[DFT-r2SCAN] InAgNi (space group #156): DOS within ~0.2 eV of E_F = 0.467 states/eV per atom
[DFT (LDA)] bcc In(110) slab, 10.5 Å film (remark: doubtful): DOS within ~0.2 eV of E_F = 0.449 states/eV per atom
[DFT-PBE] ordered Zr0.5Ti0.5N(10-10) slab (space group #166), 4.5 Å film: DOS within ~0.2 eV of E_F = 0.495 states/eV per atom
[DFT-PBEsol] Ag3O4(010) slab (space group #14), 9.2 Å film: DOS within ~0.2 eV of E_F = 0.599 states/eV per atom